{"compound": "reaction MoCp2Cl2* → MoCp2Cl* + Cl* on Mo(110) precovered with 9.1 NH per nm²", "system": "1.75 nm² of surface per periodic cell", "method": "harmonic transition-state theory on RPBE//rev-vdW-DF2", "remark": "the layer has a lower arrangement that the search missed; the layer rearranges into a higher form than its reference, and a lower one may exist; any barrier to entering the layer is left out; may be too fast, as any rise to the separated fragments isn't counted", "log10 of the reaction probability per collision from the gas (300 °C, if the layer doesn't block it)": -8.1}